Formula	Symmetry	Functional	Result
WMoS2Se2	Pm	r²SCAN+D3(BJ)	mean distance from Mo to its 6 nearest neighbours 2.475 Å
WMo2Ta2HfC6	Pm	DFT (PBEsol)	mean distance from Mo to its 6 nearest neighbours 2.204 Å; mean distance from W to its 6 nearest neighbours 2.192 Å